compound	symmetry	system	functional	remark	formation energy from the elements [eV/atom]
Ca<sub>3</sub>Cd<sub>6</sub>BiSb<sub>2</sub>	C2/m	-	TM	doubtful: it includes the strain energy of another functional's geometry	-0.39
NiCuGa	Amm2	-	r²SCAN+rVV10	-	-0.13
ErNbAl<sub>4</sub>	F-43m	-	DFT (PBEsol)	-	-0.36
CTiV	P3m1	periodic 1/1 multilayer	DFT (LDA)	doubtful: it includes the strain energy of another functional's geometry	-0.56
Si6CSn2Ge3	C2	-	N12	doubtful: it includes the strain energy of another functional's geometry	0.21
TiSiCSn	R3m	-	PET-OMat-S (machine-learned potential)	-	0.55
TiVCSi	Pmm2	-	DFT (LDA)	doubtful: it includes the strain energy of another functional's geometry	-0.30
Zr<sub>8</sub>Pt<sub>2</sub>CuNi	I4/mmm	-	DFT (r2SCAN)	-	-0.47
BaCd<sub>2</sub>PtSi	I4mm	-	r²SCAN-L	-	-0.51
CdHg<sub>2</sub>ZnTe<sub>4</sub>	I-4	-	DFT (r2SCAN)	-	-0.38
Mg<sub>4</sub>ZnS<sub>3</sub>Se<sub>2</sub>	Cm	-	hybrid DFT (HSE06)	-	-1.38
Ca<sub>2</sub>AuNi<sub>2</sub>	Immm	-	DFT (PBEsol)	-	-0.35